Computed values

When a Pb_Co center in CsCl-type CoTi (sublattice concentration 1/16) is calculated with PBEsol+DMFT, the maximum PM-phase persistent d-shell moment is 0.631 μB and the largest equal-time local magnetic moment of any d shell is 1.638 μB. When the (111) surface of Ir₆Sc₂B (space group Fm3̄m, No. 225) (18.4 Å thick film) is calculated with PBEsol, the calculated energy band gap is 0.00 eV. When a V_Nb× center in Al₉Nb₂Ti (space group Fmmm, No. 69) (36-atom host supercell) is calculated with HSE06, the density of states within about 0.4 eV of the Fermi energy is 0.250 states/eV per atom. We ran HSE06 on Zn₂Pd₈Se (space group P4/mmm, No. 123) and found that its density of states within about 0.4 eV of the Fermi energy is 0.442 states/eV per atom. When a V_Se× center (site 1 of 2) in SnSSe (space group R3m, No. 160) (24-atom host supercell, chemical potentials taken from the elemental phases) is calculated with SevenNet-0 (machine-learned potential) (remark: doubtful), the formation energy E_f is 0.65 eV. When a Hg_Zn center (site 3 of 3) in Zn₉Ca₂Sr (space group C2/m, No. 12) (sublattice concentration 1/27) is calculated with SG4 (remark: doubtful: it includes the strain energy of another functional's geometry), the energy of substitution is -0.26 eV. We ran PBEsol on the (100) surface of LaPdZnGe2 (space group I-4m2) (4.2 Å film) and found that its calculated energy band gap is 0.00 eV. We ran r2SCAN+rVV10 on the (010) surface of ScTeSe (space group Cmcm, No. 63) (21.7 Å thick film) (remark: doubtful) and found that its density of states within about 0.2 eV of the Fermi energy is 0.557 states/eV per atom. When the (110) surface of La₂AsTe (space group P4/mmm, No. 123) (15.6 Å thick film) is calculated with vdW-DF2 (remark: doubtful), the density of states within about 0.2 eV of the Fermi energy is 0.501 states/eV per atom. When InGa3Al2P6 (space group C2) is calculated with r2SCAN, the V/N is 21.2 Å3/atom. We ran SevenNet-l3i5 (machine-learned potential) on a V_Ag× center (next to 10 Ag and 2 Pd) in Ag₈Pd (space group I4/mmm, No. 139) (supercell size: 27 atoms, chemical potential limit: Pd-rich) and found that its formation energy E_f is 0.89 eV. When a Zr_Sc center (8-fold site) in ZnPt₂IrSc₄ (space group R3̄m, No. 166) (sublattice concentration 1/16) is calculated with HSE06, the density of states within about 0.4 eV of the Fermi energy is 0.391 states/eV per atom. We ran PET-MAD-S 1.6 (machine-learned potential) on IrGe4 (space group Ccce) (remark: doubtful: it relaxed to a cell whose proportions differ from the given one's by over 8%) and found that its ΔEf is -0.07 eV per atom. When an Ag_Cu center in ZnNiCu₂Te₄ (space group I4̄2m, No. 121) (sublattice concentration 1/8) is calculated with BEEF-vdW (remark: doubtful: it includes the strain energy of another functional's geometry), the energy of substitution is 0.19 eV. We ran optB86b-vdW on Ag substituting for Pt in Hf2MoPt (space group Fm-3m) (1 in 8) (remark: doubtful: it includes the strain energy of another functional's geometry) and found that its energy of substitution is 2.50 eV. When GaPdBa (space group P2₁3, No. 198) is calculated with SevenNet-0 (machine-learned potential), the ΔEf is -0.70 eV per atom. We ran LDA on the (110) surface of AlCo₂Ir (space group P4/mmm, No. 123) (7.4 Å thick film) (remark: doubtful) and found that its density of states within about 0.2 eV of the Fermi energy is 1.545 states/eV per atom. We ran r2SCAN on HfSc₃C₂S₂ (space group P3m1, No. 156) and found that its density of states within about 0.2 eV of the Fermi energy is 0.257 states/eV per atom. We ran HISS on Fe3AlSi2 (space group P6/mmm) and found that its calculated energy band gap is 0.00 eV. We ran r2SCAN on CdSr₂PAs (space group Cmc2₁, No. 36) and found that its calculated energy band gap is 1.06 eV. When the (11-20) surface of CdZn4SeTe4 (space group R3m) (8.6 Å film) is calculated with Stillinger-Weber (force field), the surface energy is 0.67 J/m². When a Pb_Al center in Al₃CuZr₃Si₂ (space group P31m, No. 157) (sublattice concentration 1/9) is calculated with N12 (remark: doubtful: it includes the strain energy of another functional's geometry), the energy of substitution is 2.22 eV. When a neutral S vacancy (site 4 of 4) in AgS2 (space group Cc) (36-atom cell, S-rich) is calculated with r2SCAN, the formation energy E_f is 0.48 eV. When the (010) surface of HgPb₂S₂I₂ (space group C2/m, No. 12) (8.9 Å thick film) is calculated with HSE06, the surface energy is 0.15 J/m². We ran PBEsol on the (100) surface of CaSrTe₄ (space group P4/nbm, No. 125) (3.4 Å thick film) and found that its surface energy is 0.54 J/m². When the (100) surface of InAu₈ (space group C2/m, No. 12) (8.6 Å thick film) is calculated with HSE06, the calculated energy band gap is 0.00 eV. We ran PBEsol on a V_Te× center (4-fold site) in Sc₄AsTe₄ (space group C2/m, No. 12) (27-atom host supercell, chemical potentials taken from the elemental phases) and found that its formation energy E_f is 3.10 eV. We ran PET-OMat-S (machine-learned potential) on Ta₄HfC₅ (space group I4/m, No. 87) and found that its K0 is 295 GPa. When Cs2NbClI5 (space group I4mm) is calculated with MS0, the density of states within about 0.4 eV of the Fermi energy is 0.675 states/eV per atom. We ran LDA on SbPS₄ (space group C222₁, No. 20) and found that its effective mass of electrons is 0.57 m₀. When the (10-10) surface of SrMgSe2 (space group R-3m) (9.5 Å film) is calculated with HSE06 (remark: doubtful: the cells may differ in a second way, such as a distortion that only some of them made, so their differences needn't come from the stated change), the surface energy is 0.69 J/m². We ran PBEsol on the (100) surface of TaCuRb₂S₄ (space group Fddd, No. 70) (4.1 Å thick film) and found that its calculated energy band gap is 0.00 eV.